DFT results

| compound | space group | case | functional | result |
|---|---|---|---|---|
| V₆WO₁₂ | R3̄ | - | PBEsol | density of states within about 0.4 eV of the Fermi level 0.596 states/eV per atom; spin polarisation near the Fermi level 81.55 %; largest spin moment on one atom 1.524 μB |
| Ca₂Au₃InAl₄ | P4̄m2 | - | r2SCAN | density of states within about 0.4 eV of the Fermi level 0.395 states/eV per atom |
| VPtGa | I4mm | neutral platinum on the gallium site, supercell of 27 atoms | PBEsol | density of states within about 0.4 eV of the Fermi level 0.631 states/eV per atom |
| La2Pd3Zn6 | P31m | neutral Zn interstitial, 33-atom cell | r2SCAN+SOC | density of states within about 0.4 eV of the Fermi level 0.447 states/eV per atom |
| FeSi-type PdAl | - | - | rev-vdW-DF2 | density of states within about 0.4 eV of the Fermi level 0.273 states/eV per atom |
| Sc5ZrAu4 | P4/mmm | Ag substituting for Au (site 2 of 2), 1 in 16 | PBEsol | density of states within about 0.4 eV of the Fermi level 0.947 states/eV per atom |
| YCuSi | Pmmm | gallium dopant on a silicon site, substitution level 1/8 | r2SCAN | density of states within about 0.4 eV of the Fermi level 0.468 states/eV per atom |
| TaMo₃S₄Se₄ | - | two-dimensional (2D) nanosheet | MS-PBEl | density of states within about 0.4 eV of the Fermi level 0.311 states/eV per atom |
| Mg₃RhPt₂ | P3̄m1 | - | OFR2 | density of states within about 0.4 eV of the Fermi level 0.247 states/eV per atom |
| Hf₂MnCo₃ | R3̄m | neutral hafnium vacancy, supercell of 24 atoms | HISS | density of states within about 0.4 eV of the Fermi level 0.376 states/eV per atom; spin polarisation near the Fermi level 7.30 %; net spin moment of the cell 25.58 μB; largest spin moment on one atom 3.628 μB |
| Sr5Pd2Ag | Fmmm | - | LDA | density of states within about 0.4 eV of the Fermi level 0.598 states/eV per atom |
| HfPd₂In | P4/mmm | silver dopant on an indium site, with 25% silver and +1.6% equibiaxial strain parallel to (001) in the ordered crystal's frame | HSE06 | density of states within about 0.4 eV of the Fermi level 0.413 states/eV per atom |
| Ti₂IrRh₉ | P4/mmm | - | HSE06 | density of states within about 0.4 eV of the Fermi level 0.575 states/eV per atom |
| Ru₂InSn | P4/mmm | - | HSE06 | density of states within about 0.4 eV of the Fermi level 0.264 states/eV per atom |
| BaLa₄FeCu₄O₁₃ | P4/m | - | HSE06 | density of states within about 0.4 eV of the Fermi level 0.101 states/eV per atom; spin polarisation near the Fermi level -0.76 %; largest spin moment on one atom 4.064 μB |
| YPd5Te | P4/mmm | neutral Y vacancy, 28-atom cell | r2SCAN | density of states within about 0.4 eV of the Fermi level 0.364 states/eV per atom |